formula  case  method  remark  isotropic hyperfine parameter a(⁶⁹Ga) [MHz]  ⁶⁹Ga anisotropic hyperfine parameter b (A∥ = a + 2b) [MHz]
gallium(III) nitride  indium–beryllium defect pair (In$_\text{Ga}$–Be$_\text{Ga}$), charge 0, spin 1/2, about C1 symmetry, nucleus: Ga with 4 N at 1.91 to 1.94 Å, 1.94 Å from the atom with the most spin  r²SCAN on HSE06 geometries  the isotropic part lacks core polarization; in a test radical the isotropic part was over 25% off the all-electron value  -96.3  -0.54